Calculated properties

At the DFT-r2SCAN level, Cs2PbGeO4 (Pmmn) shows a shortest Ge–O distance of 1.75 angstrom, a shortest Pb–O distance of 2.19 angstrom and a shortest Cs–O distance of 3.09 angstrom. At the DFT-r2SCAN level, CaZr3Rh4 (R-3m) shows a shortest Zr–Rh distance of 2.65 angstrom and a shortest Ca–Rh distance of 2.96 angstrom. According to DFT-r2SCAN, sodium cerium sulfide (Na5Ce3S8) (No. 166) has a shortest Ce–S distance of 2.75 angstrom and a shortest Na–S distance of 2.87 angstrom. At the r2SCAN+U+rVV10 level, Rb4MnBr7 (C2/m) shows a shortest Mn–Br distance of 2.47 angstrom and a shortest Rb–Br distance of 3.30 angstrom. According to DFT-r2SCAN, Ca3MgPa2N6 (C2/m) has a shortest Pa–N distance of 2.15 angstrom, a shortest Mg–N distance of 2.33 angstrom and a shortest Ca–N distance of 2.44 angstrom. At the DFT-r2SCAN level, Sr2Pt4Sb3As (No. 115) shows a shortest Pt–As distance of 2.63 angstrom, a shortest Pt–Sb distance of 2.63 angstrom and a shortest Sr–Pt distance of 3.49 angstrom. At the DFT-r2SCAN level, Pd4ZnIn3 (P4/mmm) shows a shortest Pd–Zn distance of 2.68 angstrom and a shortest Pd–In distance of 2.80 angstrom. At the DFT-r2SCAN level, SmRh4B4 (P42/nmc) shows a shortest B–B distance of 1.81 angstrom, a shortest Rh–B distance of 2.20 angstrom and a shortest Sm–Rh distance of 2.97 angstrom. At the DFT-r2SCAN level, La2NiTiS5 (Cmc21) shows a shortest Ni–S distance of 2.18 angstrom, a shortest Ti–S distance of 2.31 angstrom and a shortest La–S distance of 2.87 angstrom. At the r2SCAN+U level, V3O2F6 (No. 2) shows a shortest V–O distance of 1.67 angstrom and a shortest V–F distance of 1.92 angstrom. At the r2SCAN+U level, yttrium chromium uranium oxide (YCrUO6) (No. 163) shows a shortest Cr–O distance of 1.99 angstrom, a shortest U–O distance of 2.08 angstrom and a shortest Y–O distance of 2.30 angstrom. At the DFT-r2SCAN level, potassium lithium palladium fluoride (KLi4Pd3F12) (No. 204) shows a shortest Pd–F distance of 1.98 angstrom, a shortest Li–F distance of 2.04 angstrom and a shortest K–F distance of 2.74 angstrom.